HISS gives interstitial F complexed with interstitial O in c-Si (total magnetic moment 1 μB for q = 0 and 0 μB for q = -1, metastable configuration at q = 0) (remark: one charge is never the lowest (negative U); this method missed its lab check) a transition level above valence band (0/-1) of 0.48 eV and a transition level below conduction band (0/-1) of 0.95 eV.